Simulation summary

When ZnMnAs2O7 in P21/c is calculated with r²SCAN+U, the atomic volume is 12.2 Å3/atom.

We ran r2SCAN on Ni2Ir11CdSn12Bi2 in P-3m1 and found that its area-weighted mean surface energy from the Wulff construction is 0.59 J/m2, its relative area of the most exposed facet family in the Wulff construction is 65 %, its flatness of the equilibrium crystal habit is 3.43, its degree of elongation of the equilibrium particle shape is 1, its Wulff crystal sphericity is 0.69 and its formation energy of a 5 nm nanoparticle is -0.054 eV/atom.